## Ag₂ZnBr₄ (space group I4̄), keeping the Ag₂ZnCl₄ lattice
r²SCAN results
average nearest-neighbour interatomic distance: 2.454 angstrom
mean Br-site bond distance (CN = 3): 2.553 angstrom